{"formula": "Ag single atom + V_S(top) in free-standing 1T-HfS2 monolayer", "case": "where it lands from above", "xc": "r2SCAN+rVV10", "remark": "the spin state depends on the k-mesh", "Hirshfeld moment of Ag [μB]": 0.01, "net spin moment [μB]": 1}